[DD-r2SCAN + one-dimensional multiphonon theory with HSE06 coupling] monoclinic HfO₂, La replacing Hf, spin-polarized, total moment 3 μB at charge state +2 and 2 μB at charge state +1 (remark: the same atoms are lower as another defect; the host also self-traps holes; from an extrapolated curve; such values missed their lab check badly, and real capture can be far faster): hole capture cross section by direct multiphonon emission at room temperature for the defect in charge state +1 = 5.1e-17 cm²
[HISS + one-dimensional multiphonon theory with HSE06 coupling] beta-Si₃N₄ (#176), P replacing N, on N bonded to 3 Si at 1.73 Å on average, magnetization 1 μB per cell at charge +1 and 0 μB per cell at charge 0, not the lowest-energy form at charge 0 (remark: one charge is never the lowest (negative U); such values missed their lab check badly, and real capture can be far faster): hole capture cross section by direct multiphonon emission at room temperature for the defect in charge state 0 = 1.5e-20 cm²
[DD-r2SCAN + one-dimensional multiphonon theory with HSE06 coupling] Si, Au-In pair (Au(Si)–In(Si)), spin-polarized, total moment 1 μB at charge state -1 and 0 μB at charge state -2 (remark: such values missed their lab check badly, and real capture can be far faster): direct multiphonon-emission cross section for conduction-band electron capture at room temperature, q = -1 = 1.9e-17 cm²
[r2SCAN + one-dimensional multiphonon theory with HSE06 coupling] CuAu-I ordered InGaAs₂, Nb replacing Ga, spin-polarized, total moment 1 μB at charge state +1 and 2 μB at charge state 0 (remark: other routes probably dominate; depends on where the coupling is taken; such values missed their lab check badly, and real capture can be far faster): hole capture cross section by direct multiphonon emission at room temperature for the defect in charge state 0 = 2.8e-19 cm²
[HISS + one-dimensional multiphonon theory with HSE06 coupling] 4H-SiC (P63mc), vacancy of C next to a vacancy of C, on the hexagonal site of C and the quasi-cubic site of C, net spin 0 μB at charge +2 and 1 μB at charge +1 (remark: from an extrapolated curve; other routes probably dominate; such values missed their lab check badly, and real capture can be far faster): direct multiphonon-emission cross section for conduction-band electron capture at room temperature, q = +2 = 1.1e-21 cm²
[HISS + one-dimensional multiphonon theory with HSE06 coupling] α-Al₂O₃, Ca replacing Al, spin-polarized, total moment 1 μB at charge state 0 and 0 μB at charge state -1 (remark: the carrier changes its orbital on the way; from an extrapolated curve; near or past the s-wave limit, so it only shows fast capture; such values missed their lab check badly, and real capture can be far faster): hole capture cross section by direct multiphonon emission at room temperature for the defect in charge state -1 = 1.3e-13 cm²
[DD-r2SCAN + one-dimensional multiphonon theory with HSE06 coupling] GaN, Ir in an interstitial position, spin-polarized, total moment 1 μB at charge state 0 and 0 μB at charge state -1 (remark: other routes probably dominate; such values missed their lab check badly, and real capture can be far faster): direct multiphonon-emission cross section for conduction-band electron capture at room temperature, q = 0 = 1.4e-17 cm²
[r2SCAN + one-dimensional multiphonon theory with HSE06 coupling] InGaZnO4 (P2/m), vacancy of In next to a vacancy of O, with its cations ordered, on the In site with 6 O neighbours at a mean 2.19 Å and the O site with 3 In + 1 Zn neighbours at a mean 2.12 Å, net spin 1 μB at charge 0 and 0 μB at charge -1 (remark: from an extrapolated curve; near or past the s-wave limit, so it only shows fast capture; such values missed their lab check badly, and real capture can be far faster): hole capture cross section by direct multiphonon emission at room temperature for the defect in charge state -1 = 3.2e-14 cm²
[r2SCAN + one-dimensional multiphonon theory with HSE06 coupling] α-quartz SiO₂ (#154), Pd replacing Si, M_tot = 2 μ_B at q = 0, M_tot = 1 μ_B at q = -1, metastable state at q = 0 (remark: a lower state was found; other routes probably dominate; depends on where the coupling is taken; such values missed their lab check badly, and real capture can be far faster): hole capture cross section by direct multiphonon emission at room temperature for the defect in charge state -1 = 1.9e-16 cm²
[r2SCAN + one-dimensional multiphonon theory with HSE06 coupling] ZnO, N replacing O, spin-polarized, total moment 2 μB at charge state +3 and 1 μB at charge state +2 (remark: one charge is never the lowest (negative U); one charge would lose its carrier to a band; from an extrapolated curve; other routes probably dominate; such values missed their lab check badly, and real capture can be far faster): direct multiphonon-emission cross section for conduction-band electron capture at room temperature, q = +3 = 7.8e-15 cm²
[DD-r2SCAN + one-dimensional multiphonon theory with HSE06 coupling] zinc-blende SiGe (#216), Sb-H pair (Sb(Si)–Hᵢ), ordered alloy, total magnetic moment 0 μB for q = +2 and 1 μB for q = +1, metastable configuration for q = +1 (remark: one charge is never the lowest (negative U); the pair isn't bound at some charges; other routes probably dominate; such values missed their lab check badly, and real capture can be far faster): hole capture cross section by direct multiphonon emission at room temperature for the defect in charge state +1 = 2.9e-23 cm²
[r2SCAN + one-dimensional multiphonon theory with HSE06 coupling] beta-Ga₂O₃ (#12), As replacing O, 4-coordinate O site, mean O–Ga bond length 2.01 Å, spin-only moments 0 μB (charge +5) and 1 μB (charge +4) (remark: it has rearranged away from the named sites; the same atoms are lower as another defect; one charge is never the lowest (negative U); an unsure charge correction; from an extrapolated curve; near or past the s-wave limit, so it only shows fast capture; such values missed their lab check badly, and real capture can be far faster): direct multiphonon-emission cross section for conduction-band electron capture at room temperature, q = +5 = 4.5e-13 cm²